Simulation summary

According to ωB97M-V//ωB97X-D3(BJ), the gas-phase dissociative ionization e⁻ + GaH2Ph → GaH2⁺ + Ph + 2 e⁻ (remark: not checked against measurements) has a thermochemical threshold energy at 0 K of 10.67 eV. At the HSE level, nitrogen incorporated in place of oxygen in an amorphous InGaZnO4 network quenched at 3 kelvin per picosecond (first coordination shell of the O site before defect formation: Ga 1.88 Å, Zn 2.02 Å, Zn 2.10 Å, In 2.29 Å) (remark: a learned potential made the glass; not checked against measurements, and a related check on crystals missed; the RPA puts such levels lower in energy; one site in one model; includes a lasting rearrangement of the glass) shows a transition level below conduction band (+1/-1) of 0.53 eV. According to r²SCAN+rVV10, the reaction O-H* + PH3 → O-PH2* + H2 on methylated amorphous SiO2 (a model of SiOCH), with 2.8 Si-CH3 and 1.4 OH per nm² (1.45 nm² cell) (remark: not checked against measurements; one patch of a glass that a learned potential made; the slab may have a lower form) has a reaction energy (from the separated reactants to the adsorbed products) of 0.14 eV, a reaction energy (from the separated reactants to the separated products) of 0.18 eV and a desorption energy of the gaseous product of 0.04 eV. According to r²SCAN+rVV10, (dimethylamino)trimethylsilane adsorbed on clean copper (100) surface (supercell area of 1.01 nm²) has a change in the cell's dipole moment on adsorption (positive if its positive end points outward) of 0.68 e Å, a change in work function on adsorption of -1.23 eV, a zero-point correction to the adsorption energy of -0.01 eV and a harmonic entropy of adsorption (250 °C, 1 bar) of -188 J/(mol K). According to RPBE on r²SCAN geometries, Ir on Zr's site in amorphous Zr41Si11N48 (mean over sites) (remark: not checked against measurements; a learned potential made the glass; some hops don't start from their lowest state; some hops differ from the host atom's; only 2 sites gave a value; sites were chosen for an easy hop of the host's atom) has a binding energy to a neighbouring Zr vacancy (positive if they attract) of 0.12 eV. According to GGA-PBEsol, the Al_Si defect in MoSi2 (space group I4/mmm, no. 139) (remark: not checked against measurements) has a formation energy relative to that of Al's most stable site (extreme Mo-rich limit, where a native defect costs no energy) of 0.00 eV, a formation energy relative to that of Al's most stable site (extreme Si-rich limit, where a native defect costs no energy) of 1.49 eV and a formation energy relative to that of Al's most stable site (chemical potentials midway between their two extremes) of 0.00 eV. According to r²SCAN+rVV10, AlN (wurtzite), Mg content 12.5% and Mo content 4.17% of cation sites (0 GPa, Al40Mg6Mo2N48 quasirandom supercell, single configuration, one polar domain) (remark: not checked against measurements) has a piezoelectric constant e33 of 1.87 C/m², a piezoelectric constant e31 of -0.60 C/m², a piezoelectric constant e15 of -0.27 C/m² and a piezoelectric constant e31,f of a clamped film of -1.30 C/m². At the r²SCAN level, Mo3S3Br (space group R-3, no. 148) (crystal structure from r2SCAN) shows a ballistic conductance per area (across the (0001) plane) of 0.191 ×10¹⁵ S/m², a ballistic conductance per area (across the (10-10) plane) of 0.203 ×10¹⁵ S/m², a ballistic conductance per area (across the (11-20) plane) of 0.206 ×10¹⁵ S/m² and a ballistic conductance per area (across the (10-11) plane) of 0.201 ×10¹⁵ S/m².